Computed values

compound & space group & functional & width of the hyperbolic frequency range [eV] & average interband dielectric loss factor ε″ over the 800–2500 nm band \\
\hline
CaPtSi$_3$ & I4mm, tetragonal & r²SCAN & 0.00 & 39 \\
NiIrTe$_4$ & P2/m, monoclinic & r2SCAN+rVV10 & 0.00 & 33 \\
Ti$_3$CuN & Cmcm, orthorhombic & r²SCAN & 0.00 & 32 \\
La$_2$RhAuGa & P2$_1$/m, monoclinic & r²SCAN & 0.00 & 39 \\